First-principles data

Crystal & Space group & System & Functional & Remark & Result \\
\hline
atomic N adsorbed on α-quartz SiO2(0001) with 9.7 geminal silanols per nm² & - & coverage 0.70 per nm² & r²SCAN+rVV10 & at best metastable, as a reacted form is lower in r2SCAN+rVV10 & surface deformation energy 0.00 eV; adsorbate-surface interaction energy E$_{int}$ at the adsorbed geometry -0.12 eV; E$_c$^nl contribution to E$_{ads}$ -0.07 eV; ΔE$_{ZPE}$ on adsorption 0.01 eV \\
the gas-phase reaction SiCl3(CH2CH2CH3) + SiF(OH)(OSiH3)2 → SiCl2(CH2CH2CH3)(OSiF(OSiH3)2) + HCl & - & second reactant: a molecular model of a silanol beside a fluoride; surface modeled: silica & PW6B95-D3(BJ)//ωB97X-D3(BJ) & not checked against measurements & molar reaction enthalpy Δ$_r$H at T = 298 K -46.4 kJ mol⁻¹ \\
zinc-blende gallium phosphide & - & O$_{P}$–v$_{Ga}$, in its lowest form at each charge & HSE06 & it may have changed its form; not checked against measurements & defect level (0/-1) above E$_v$ with -2% biaxial strain in the (001) plane, in the energetically preferred orientation 0.356 eV \\
H atom transfer from adsorbed SiH$_3$Br to the Si-terminated Mo$_3$Si(110) surface, leaving SiH$_2$Br* & - & - & RPBE//rev-vdW-DF2 & not checked against measurements & energy of reaction with all species adsorbed separately 0.27 eV \\
initially bare Si(100), with buckled dimers (p(2×2)), after adsorbing 1.7 Cl per nm² & - & reaction HCl(g) → Cl(surface) + 1/2 H2(g), 1.18 nm² cell & rev-vdW-DF2//r²SCAN+rVV10 & r2SCAN+rVV10 missed its lab check on metals & average reaction energy from zero to this coverage -1.74 eV \\
one added water molecule (whole or as two hydroxyls) in amorphous In-Ga-Zn oxide (In:Ga:Zn = 5:1:3) & - & at a site beside a void where it rests at charge 0 as two hydroxyls, with O bonded to Zn at 1.93 Å, In at 2.14 Å, and O bonded to In at 2.18 Å, Zn at 2.22 Å, In at 2.25 Å & HISS & a learned potential made the glass; not checked against measurements, and a related check on crystals missed; one site in one model & energy of two hydroxyls relative to the intact molecule -0.44 eV \\
Ge(001)-(2×1) with no spectator adsorbates around the reaction site & - & reaction SiCl2* → SiCl* + Cl* (decomposition of an adsorbed fragment; the group's Cl moves to a surface Ge atom that is bonded to its site) bridging neighbouring atoms of two dimers in one row (Ge and Ge), 2.56 nm² cell & RPBE//r²SCAN+rVV10 & not checked against measurements & net energy change on reaction, ΔE 0.15 eV \\
amorphous InGaZnO$_4$ with 6.9 OH groups/nm² & - & surface O atom (bonded to Ga, and to Hf of the adsorbate; 0.3 Å below the adsorbate-free surface's top heavy atom) beside the adsorbed product of the step O-H* + Hf(NMe2)4 → O-Hf(NMe2)3* + HNMe2, coverage 0.86 per nm² & PBEsol ΔSCF on r²SCAN+rVV10 geometries & its lab check passed, but had no case like this; one small patch, and a learned potential made the glass; the surface is metastable, as it has a lower form; the product may have lower forms & O 1s core-level binding energy (CLBE, from the surface's pre-adsorption vacuum level, aligned to one measured peak) 534.94 eV; O 1s binding energy shift relative to the substrate peak 0.30 eV \\
bixbyite indium oxide & - & Sn$_{In}$–v$_{In}$, in the lowest form on its migration path & PBEsol & a rival form or path lies close; not checked against measurements & lowest diagonal component of the elastic dipole tensor in its principal axes, for charge state -2 and a Fermi level at the valence band edge (positive if it swells the crystal) 0.1 eV; second-largest principal value of the elastic dipole tensor P$_{ij}$ at q = -2 with the Fermi level at the valence band edge (positive sign for expansion) 1.7 eV; largest principal value of the elastic dipole tensor in charge state -2 with the Fermi level at the VBM (positive for lattice expansion) 6.4 eV \\
boron nitride & F$\bar{4}$3m & F$_{N}$, charge +2 & HSE06 & - & direction-independent on-site spring constant k of fluorine 9.6 eV/Å² \\
HCO* → CH* + O* on Pt(111) & - & - & rev-vdW-DF2 & this method missed its lab check & activation barrier relative to the adsorbed reactant 1.96 eV \\
gas-phase reaction SnCl3(NEtMe) → SnCl3(NHMe) + C2H4 & - & - & transition-state theory on ωB97M(2)//PBE0-D3(BJ) & not checked against measurements & decadic logarithm of k∞ in s⁻¹ at a temperature of 200 °C -18.2; decadic logarithm of k∞ in s⁻¹ at a temperature of 300 °C -12.6; decadic logarithm of k∞ in s⁻¹ at a temperature of 400 °C -8.7 \\